SevenNet-l3i5 (machine-learned potential) predicts that ScInCrWO8 in P3m1 (remark: doubtful: the cell and its end members may not have kept one structure) has a mixing energy relative to ScInW2O8 and ScInCr2O8 in the P-3m1 structure of -8.323 meV per atom.